Computed values

amorphous Y<sub>2</sub>Si<sub>2</sub>O<sub>7</sub> network, reaction Si-O + H2O → Si-OH + H-O of one molecule with one Si-O bond, at one 1.64 Å bond picked as typical, with the attacked Si bonded to 4 O, and the leaving O to 1 Si and 2 Y at angles of 97° and 124° to the bond by r2SCAN+rVV10 (remark: barely checked against measurements; a learned potential made the glass; other bonds change too; probably about 0.2 eV too low, to judge by coupled cluster on molecules; the search is unsure in glasses with a metal; the highest of 2 saddles; a higher saddle may lie on the way) -> transition-state energy (relative to the free gas and the empty glass) 1.50 eV